Simulation summary

DFT (LDA) run on wurtzite AlN containing 4.17 at.% boron relative to total cations, (0001) film at -2% biaxial strain, one quasi-random Al46B2N48 cell, single domain (remark: the same calculation in r2SCAN+rVV10 missed its lab check) finished: d33,f along the film normal = 2.83 pm/V
DFT-PBEsol run on wurtzite AlN containing 16.7 at.% scandium relative to total cations, (0001) film at +3% biaxial strain, one quasi-random Al40Sc8N48 cell, single domain (remark: not checked against measurements) finished: d33,f along the film normal = 17.45 pm/V
DFT (r2SCAN) run on Ti-substituted Pca2₁ ZrO2, 18.8% of cation sites, stress-free, one quasi-random Zr26Ti6O64 cell, single domain, axis 1 the long one and 3 along the polarization as counted from fluorite (remark: not checked against measurements; functionals disagree widely) finished: d33,f (clamped film, along c) = -7.09 pm/V
DFT (r2SCAN) run on polar orthorhombic (Pca21) Hf0.5Zr0.5O2, (001) film at -2% biaxial strain, one quasi-random Hf16Zr16O64 cell, single domain, axis 1 the long one and 3 along the polarization as counted from fluorite (remark: not checked against measurements) finished: d33,f along the film normal = -1.66 pm/V
r2SCAN+rVV10 run on wurtzite Al0.75Sc0.25N with La on 8.33% of the cation sites, (0001) film at +2% biaxial strain, one quasi-random Al32Sc12La4N48 cell, single domain (remark: this method missed its lab check) finished: d33,f along the film normal = 13.81 pm/V
DFT-PBEsol run on polar orthorhombic (Pca21) ZrO2, (001) film at +3% biaxial strain, single domain, axis 1 the long one and 3 along the polarization as counted from fluorite (remark: not checked against measurements) finished: d33,f along the film normal = -7.90 pm/V
DFT (r2SCAN) run on wurtzite Al0.75Sc0.25N containing 8.33 at.% gallium relative to total cations, (0001) film at +3% biaxial strain, one quasi-random Al32Sc12Ga4N48 cell, single domain (remark: the same calculation in r2SCAN+rVV10 missed its lab check) finished: d33,f along the film normal = 15.70 pm/V
DFT (r2SCAN) run on HfO2 (polar orthorhombic Pca2₁) doped with Sc on 6.25% of the cation sublattice and charge-balanced by vacancies on 1.56% of O sites, (001) film at -1% biaxial strain, one quasi-random Hf30Sc2O63 cell, single domain, axis 1 the long one and 3 along the polarization as counted from fluorite (remark: not checked against measurements) finished: d33,f along the film normal = -1.96 pm/V
DFT (r2SCAN) run on hafnium-doped wurtzite Al0.75Sc0.25N (6.25% of the cation sites) with 2.08% compensating cation vacancies, (0001) film at -2% biaxial strain, one quasi-random Al32Sc12Hf3N48 cell, single domain (remark: the same calculation in r2SCAN+rVV10 missed its lab check) finished: d33,f along the film normal = 8.63 pm/V
r2SCAN+rVV10 run on HfO2 (polar orthorhombic Pca2₁) doped with Ba on 3.12% of the cation sublattice and charge-balanced by vacancies on 1.56% of O sites, (001) film at -1% biaxial strain, one quasi-random Hf31BaO63 cell, single domain, axis 1 the long one and 3 along the polarization as counted from fluorite (remark: not checked against measurements) finished: d33,f along the film normal = -2.92 pm/V
DFT-PBEsol run on wurtzite AlN containing 25 at.% scandium relative to total cations, (0001) film at +1% biaxial strain, one quasi-random Al36Sc12N48 cell, single domain (remark: not checked against measurements) finished: d33,f along the film normal = 13.73 pm/V
DFT (r2SCAN) run on (Zn, Zr)-codoped w-AlN with Zn on 8.33% and Zr on 8.33% of cation sites, (0001) film at +3% biaxial strain, one quasi-random Al40Zn4Zr4N48 cell, single domain (remark: the same calculation in r2SCAN+rVV10 missed its lab check) finished: d33,f along the film normal = 10.09 pm/V
DFT (LDA) run on wurtzite AlN with Sc on 33.3% of the cation sites, (0001) film at +3% biaxial strain, one quasi-random Al32Sc16N48 cell, single domain (remark: not checked against measurements; functionals disagree widely) finished: d33,f along the film normal = 42.50 pm/V
DFT-PBEsol run on Ti-substituted Pca2₁ HfO2, 6.25% of cation sites, (001) film at -1% biaxial strain, one quasi-random Hf30Ti2O64 cell, single domain, axis 1 the long one and 3 along the polarization as counted from fluorite (remark: not checked against measurements) finished: d33,f along the film normal = -2.66 pm/V
DFT (r2SCAN) run on HfO2 (polar orthorhombic Pca2₁) doped with Ca on 3.12% of the cation sublattice and charge-balanced by vacancies on 1.56% of O sites, (001) film at +1% biaxial strain, one quasi-random Hf31CaO63 cell, single domain, axis 1 the long one and 3 along the polarization as counted from fluorite (remark: not checked against measurements) finished: d33,f along the film normal = -4.01 pm/V
r2SCAN+rVV10 run on Si-substituted Pca2₁ HfO2, 6.25% of cation sites, (001) film at +1% biaxial strain, one quasi-random Hf30Si2O64 cell, single domain, axis 1 the long one and 3 along the polarization as counted from fluorite (remark: not checked against measurements; the polar phase is strongly distorted) finished: d33,f along the film normal = -4.99 pm/V
DFT (r2SCAN) run on ZrO2 (polar orthorhombic Pca2₁) doped with Al on 6.25% of the cation sublattice and charge-balanced by vacancies on 1.56% of O sites, (001) film at -2% biaxial strain, one quasi-random Zr30Al2O63 cell, single domain, axis 1 the long one and 3 along the polarization as counted from fluorite (remark: not checked against measurements; functionals disagree widely) finished: d33,f along the film normal = -2.97 pm/V
DFT (r2SCAN) run on HfO2 (polar orthorhombic Pca2₁) doped with Mg on 6.25% of the cation sublattice and charge-balanced by vacancies on 3.12% of O sites, (111) film at +2% biaxial strain, one quasi-random Hf30Mg2O62 cell, single domain, axis 1 the long one and 3 along the polarization as counted from fluorite (remark: not checked against measurements) finished: d33,f along the film normal = 4.05 pm/V
r2SCAN+rVV10 run on Hf0.5Zr0.5O2 (polar orthorhombic Pca2₁) doped with Dy on 18.8% of the cation sublattice and charge-balanced by vacancies on 4.69% of O sites, stress-free, one quasi-random Hf13Zr13Dy6O61 cell, single domain, axis 1 the long one and 3 along the polarization as counted from fluorite (remark: not checked against measurements; the polar phase is strongly distorted; a more distorted form of the stress-free polar phase is lower; functionals disagree widely) finished: d33,f (clamped film, along c) = -0.36 pm/V
r2SCAN+rVV10 run on wurtzite GaN containing 33.3 at.% lutetium relative to total cations, (0001) film at -1% biaxial strain, one quasi-random Ga32Lu16N48 cell, single domain (remark: this method missed its lab check) finished: d33,f along the film normal = 5.95 pm/V
DFT (r2SCAN) run on wurtzite GaN containing 8.33 at.% scandium relative to total cations, (0001) film at +2% biaxial strain, one quasi-random Ga44Sc4N48 cell, single domain (remark: the same calculation in r2SCAN+rVV10 missed its lab check) finished: d33,f along the film normal = 4.08 pm/V
DFT (r2SCAN) run on wurtzite ZnO containing 33.3 at.% magnesium relative to total cations, (0001) film at -3% biaxial strain, one quasi-random Zn32Mg16O48 cell, single domain (remark: the same calculation in r2SCAN+rVV10 missed its lab check) finished: d33,f along the film normal = 3.75 pm/V
DFT (r2SCAN) run on wurtzite AlN with Zr on 6.25% of the cation sites and compensating vacancies on 2.08% of the cation sites, (0001) film at -1% biaxial strain, one quasi-random Al44Zr3N48 cell, single domain (remark: the same calculation in r2SCAN+rVV10 missed its lab check) finished: d33,f along the film normal = 5.90 pm/V
DFT-PBEsol run on ZrO2 (polar orthorhombic Pca2₁) doped with Lu on 6.25% of the cation sublattice and charge-balanced by vacancies on 1.56% of O sites, (111) film at 0% biaxial strain, one quasi-random Zr30Lu2O63 cell, single domain, axis 1 the long one and 3 along the polarization as counted from fluorite (remark: not checked against measurements) finished: d33,f along the film normal = -1.46 pm/V